When dissolved Sc in PtAl2 in Fm-3m (rich limits set by the pure elements or spontaneous vacancies, ignoring other compounds) is calculated with PBEsol on r2SCAN geometries (remark: the same calculation in r2SCAN missed its lab check), the equilibrium activation energy of diffusion by Al vacancies, from its most stable site (Pt-rich) is 1.96 eV and the equilibrium activation energy of diffusion by Al vacancies, from its most stable site (Al-rich) is 3.26 eV.